- orthorhombic La$_3$MoAs$_5$ (lanthanum molybdenum arsenide) in Pbam: r2SCAN+rVV10 density 6.63 g/cm³, energy above competing phases 43 meV/atom, cohesive energy 5.06 eV/atom, states at Fermi level 0.15 per eV per atom
- hexagonal Co-Rh-Pd compound CoRhPd$_2$ in P-6m2, double counting: fixed, bands: r2scan, kelvin: 600: r2SCAN+DMFT at 600 K with a fixed double counting magnetic ions' share of the states at the poorer edge of the gap by DMFT, taken as 0 if there is no gap or a wide band sets it 0.00 %
- orthorhombic SrO$_2$ (strontium oxide) in Immm: hybrid DFT (HSE06) calculated band gap 4.25 eV
- trigonal InTa$_2$N$_2$ (indium tantalum nitride) in P3m1: DFT (r2SCAN) energy of formation -0.71 eV per atom